{"formula": "RuNiAl2", "sg": "P4/mmm", "xc": "GAM", "energy of formation [eV/atom]": -0.7}
{"formula": "salt of tartar", "sg": "P21/m, no. 11", "xc": "DFT-PBEsol", "energy of formation [eV/atom]": -1.8, "lab value": "K2CO3 (P21/c): formation enthalpy -1146 kJ/mol, or -1.98 eV/atom (298 K)"}
{"formula": "LaY3Si4", "sg": "Cm", "case": "Cm order with 39% unlike pairs", "xc": "DFT-HSE06", "remark": "doubtful: it includes the strain energy of another functional's geometry", "energy of formation [eV/atom]": -0.9}
{"formula": "Rb3NiH6", "sg": "Fm-3m", "xc": "N12", "energy of formation [eV/atom]": 0.0}
{"formula": "V3PdCu", "sg": "I4mm, no. 107", "xc": "MS1", "remark": "doubtful: it includes the strain energy of another functional's geometry", "energy of formation [eV/atom]": -0.2}
{"formula": "Ba2PdHg3Ga4", "sg": "P-4m2, no. 115", "xc": "WC", "remark": "doubtful: it includes the strain energy of another functional's geometry", "energy of formation [eV/atom]": -0.5}
{"formula": "Mo6SnPb", "sg": "Pm-3", "xc": "DFT-PBEsol", "energy of formation [eV/atom]": 0.2}
{"formula": "MgLiCuSnSTe3", "sg": "P1", "xc": "DFT-PBEsol", "energy of formation [eV/atom]": -0.5}
{"formula": "V3ZnN2", "sg": "P63/mmc, no. 194", "xc": "SevenNet-0 (machine-learned potential)", "energy of formation [eV/atom]": -0.8}
{"formula": "NaLiSe", "sg": "Cmme, no. 67", "xc": "WC", "remark": "doubtful: it includes the strain energy of another functional's geometry", "energy of formation [eV/atom]": -1.0}
{"formula": "Cu4Ge2Se3S3", "sg": "Pm, no. 6", "xc": "PET-OMAD-S (machine-learned potential)", "energy of formation [eV/atom]": -0.2}
{"formula": "Zr3IrPdIn3", "sg": "P-6, no. 174", "xc": "DFT-PBEsol", "energy of formation [eV/atom]": -0.6}
{"formula": "Hg4Sn4PNAs6", "sg": "P1, no. 1", "xc": "BEEF-vdW", "remark": "doubtful: it includes the strain energy of another functional's geometry", "energy of formation [eV/atom]": 0.2}
{"formula": "CuAgB2Se4", "sg": "I-4, no. 82", "xc": "PET-MAD-S 1.6 (machine-learned potential)", "energy of formation [eV/atom]": -0.2}
{"formula": "VN2S6", "sg": "R3", "xc": "rev-vdW-DF2", "energy of formation [eV/atom]": 0.0}
{"formula": "Zn3HgSSe3", "sg": "Pm, no. 6", "xc": "PET-OMAD-S (machine-learned potential)", "energy of formation [eV/atom]": -0.6}
{"formula": "TiReTe4", "sg": "Pmmn, no. 59", "xc": "TM", "remark": "doubtful: it includes the strain energy of another functional's geometry", "energy of formation [eV/atom]": -0.3}
{"formula": "HfRh2Cu", "sg": "P4/mmm", "xc": "DFT-PBEsol", "energy of formation [eV/atom]": -0.7}
{"formula": "Ta3Au2", "sg": "I4/mmm, no. 139", "xc": "MACE-MPA-0 (machine-learned potential)", "energy of formation [eV/atom]": -0.1}
{"formula": "Mg4PdCu2", "sg": "R-3m, no. 166", "xc": "MS2", "remark": "doubtful: it includes the strain energy of another functional's geometry", "energy of formation [eV/atom]": -0.2}
{"formula": "rubidium tribromoplumbate", "sg": "R-3c, no. 167", "xc": "MACE-MPA-0 (machine-learned potential)", "energy of formation [eV/atom]": -1.4}
{"formula": "In3AlSb3P", "sg": "P3m1, no. 156", "xc": "PET-OMAD-S (machine-learned potential)", "energy of formation [eV/atom]": -0.1}
{"formula": "C17H15AsO4", "sg": "P1, no. 1", "xc": "MS-PBEl", "remark": "doubtful: it includes the strain energy of another functional's geometry", "energy of formation [eV/atom]": -0.2}
{"formula": "Ti3Ru2Ir", "sg": "I4/mmm, no. 139", "case": "I4/mmm ordering, 67% unlike pairs", "xc": "OFR2", "remark": "doubtful: it includes the strain energy of another functional's geometry", "energy of formation [eV/atom]": -0.8}